As3CuGe2 (Imm2), (011) surface plane, terminated by As over Ge and, on the other side, terminated by Cu over As | r²SCAN | γ_avg 0.79 J/m^2 | average tensile surface stress (τ11 + τ22)/2 2.4 N/m
Mn8N (I4/mmm), (001) surface plane, terminated by Mn over 2 Mn and, on the other side, terminated by Mn4N over Mn | r²SCAN | γ_avg 1.58 J/m^2 | average tensile surface stress (τ11 + τ22)/2 1.4 N/m
IrMgNi (Imma), (011) surface plane, terminated by Ni2Ir over Mg and, on the other side, terminated by Mg over Ir | r²SCAN | γ_avg 2.01 J/m^2 | average tensile surface stress (τ11 + τ22)/2 1.9 N/m
CuMg3O4 (Pm-3m), (210) surface plane, terminated by CuMgO2 over Mg2O2 and, on the other side, terminated by Mg2O2 over CuMgO2 | r²SCAN | γ_avg 1.66 J/m^2 | average tensile surface stress (τ11 + τ22)/2 1.9 N/m
Ba11In6O3 (I4/mcm), (101) surface plane, terminated by Ba over Ba and In2O and, on the other side, terminated by 2 Ba over Ba and In | r²SCAN | γ_avg 0.58 J/m^2 | average tensile surface stress (τ11 + τ22)/2 0.1 N/m
Na2CO3 (C2/m), (110) surface, ending in half a plane of Na over O | r²SCAN | γ_avg 0.49 J/m^2 | average tensile surface stress (τ11 + τ22)/2 0.1 N/m
Cu2GaInTe4 (I-42m), (110) surface plane, terminated by half a plane of Te over 2 Cu and, on the other side, terminated by half a plane of Te over InGaTe2 | r²SCAN+rVV10 | γ_avg 0.69 J/m^2 | average tensile surface stress (τ11 + τ22)/2 0.6 N/m
Ba3O3S4V2 (P63), (10-11) surface plane, terminated by BaS over S and, on the other side, terminated by BaS over V | r²SCAN | γ_avg 0.58 J/m^2 | average tensile surface stress (τ11 + τ22)/2 0.2 N/m
Sc5Te3 (P63/mcm), (0001) surface plane, terminated by Sc3Te3 over 2 Sc and, on the other side, terminated by 2 Sc over Sc3Te3 | r²SCAN | γ_avg 0.73 J/m^2 | average tensile surface stress (τ11 + τ22)/2 1.3 N/m
Li2PdSb (F-43m), (111) surface plane, terminated by Li over Sb and, on the other side, terminated by Li over Pd | r²SCAN | γ_avg 0.59 J/m^2 | average tensile surface stress (τ11 + τ22)/2 0.1 N/m
As2ScTi2Zr (I4mm), (101) surface plane, terminated by Sc over Ti and, on the other side, terminated by As over Ti, As and Zr | r²SCAN | γ_avg 1.85 J/m^2 | average tensile surface stress (τ11 + τ22)/2 2.1 N/m
Al2Ga2LaSc (P-3m1), (0001) surface plane, terminated by GaAl over Sc and, on the other side, terminated by La over GaAl | r²SCAN | γ_avg 1.03 J/m^2 | average tensile surface stress (τ11 + τ22)/2 1.2 N/m
AgCu4Sm (F-43m), (100) surface plane, terminated by 2 Cu over Sm and, on the other side, terminated by Ag over 2 Cu | r²SCAN | γ_avg 1.45 J/m^2 | average tensile surface stress (τ11 + τ22)/2 0.8 N/m
CaCdSn (P-62m), (10-10) surface plane, terminated by Cd over Sn and, on the other side, terminated by CaCdSn over Cd | r²SCAN | γ_avg 0.88 J/m^2 | average tensile surface stress (τ11 + τ22)/2 0.4 N/m
CPdTi2 (P63/mmc), (0001) surface plane, terminated by Ti over C and, on the other side, terminated by Pd over Ti | r²SCAN | γ_avg 1.76 J/m^2 | average tensile surface stress (τ11 + τ22)/2 1.0 N/m
Ba3In2P4 (C2/c), (001) surface plane, terminated by half a plane of Ba over In | r²SCAN+rVV10 | γ_avg 0.67 J/m^2 | occupied surface-state energy relative to the VBM 0.29 eV | average tensile surface stress (τ11 + τ22)/2 0.1 N/m
Fe3MnSi4 (R3), (01-12) surface plane, terminated by Si over FeSi | r²SCAN | γ_avg 1.91 J/m^2 | average tensile surface stress (τ11 + τ22)/2 1.4 N/m
Cu2AlSe2S (Cc), (110) surface, ending in Cu over Se and, on the other side, ending in Se over Al and Se | r²SCAN | γ_avg 0.55 J/m^2 | average tensile surface stress (τ11 + τ22)/2 0.3 N/m
cubic double perovskite CrO6ReSr2, (100) surface plane, terminated by CrReO4 over Sr2O2 and, on the other side, terminated by Sr2O2 over CrReO4 | r²SCAN | γ_avg 1.39 J/m^2 | average tensile surface stress (τ11 + τ22)/2 2.7 N/m
dyscrasite (Ag3Sb) (Pmm2), (001) surface plane, terminated by half a plane of Sb over Ag | r²SCAN | γ_avg 0.46 J/m^2 | average tensile surface stress (τ11 + τ22)/2 0.3 N/m
PtSbSr (P-6m2), (10-11) surface plane, terminated by Pt over Sr and, on the other side, terminated by Sb over Sr | r²SCAN+rVV10 | γ_avg 0.91 J/m^2 | average tensile surface stress (τ11 + τ22)/2 0.4 N/m
As2Ba (Pc), (011) surface plane, terminated by Ba over As and As and, on the other side, terminated by As over As and As | r²SCAN+rVV10 | γ_avg 0.65 J/m^2 | average tensile surface stress (τ11 + τ22)/2 0.9 N/m
AgCoF5 (C2/c), (110) surface plane, terminated by half a plane of F over F and F and, on the other side, terminated by half a plane of F over F and 2 Ag | r²SCAN+U | γ_avg 0.53 J/m^2 | occupied surface-state energy relative to the VBM 0.16 eV | average tensile surface stress (τ11 + τ22)/2 0.4 N/m
In5LaPd (P4/mmm), (001) surface plane, terminated by 2 In over Pd and, on the other side, terminated by LaIn over 2 In | r²SCAN | γ_avg 0.79 J/m^2 | average tensile surface stress (τ11 + τ22)/2 1.3 N/m